When L12 Al<sub>3</sub>Sc Σ5 (210)[001] STGB containing Cl substituted for Sc (0.89 solute atoms per nm²) is calculated with RPBE (remark: not checked against measurements), the segregation energy at the most favorable site relative to the corresponding bulk Al<sub>3</sub>Sc site, negative if segregating is -1.02 eV.